Calculated properties

Mo4GaSe8 [I-4m2], Te incorporated on the Se sublattice (Te_Se) (3-fold site), 1/16 substitution
functional: AM05
remark: doubtful: the cells may differ in a second way, such as a distortion that only some of them made, so their differences needn't come from the stated change
density of states within about 0.4 eV of the Fermi energy: 0.432 states/eV per atom
spin polarisation near the Fermi level: -8.31 %
net magnetic moment of the simulation cell (spin only): 1.549 Bohr magnetons
largest local spin magnetic moment μ_spin: 0.188 Bohr magnetons

K2PtCl6-type K2RuBr6, neutral Ru-on-Br antisite defect (Ru_Br), supercell of 36 atoms
functional: r2SCAN meta-GGA
density of states within about 0.4 eV of the Fermi energy: 0.326 states/eV per atom
largest local spin magnetic moment μ_spin: 1.158 Bohr magnetons